First-principles data

At the derived from G0W0@r²SCAN (with r²SCAN's spin-orbit coupling added) level, lithium cadmium phosphide (Li4CdP2) (Pmm2, orthorhombic) shows a calculated mismatch between 2.3 eV and the gap by G0W0 with spin-orbit coupling of 0.09 eV.